formula  system  method  remark  s contribution to the local spin moment in the PAW sphere [electrons]  p-orbital spin population in the atom's PAW sphere [electrons]  d-orbital spin population in the atom's PAW sphere [electrons]
amorphous InGaZnO4 of low density (4.75 g/cm³)  In atom (neighbours O at 2.12, 2.13, 2.27 and 2.28 Å; nearest metal Ga at 3.02 Å; 3.41 Å from the defect) with the most spin in its sphere at an O vacancy holding one H (charge 0; as H on metal; the missing O was bonded to 2 In and 1 Ga; nearest metals Ga at 1.7 Å, In at 2.7 Å, Zn at 3.3 Å, Ga at 3.3 Å and In at 3.4 Å)  LAK on r2SCAN geometries  a learned potential made the glass  0.225  0.098  -0.007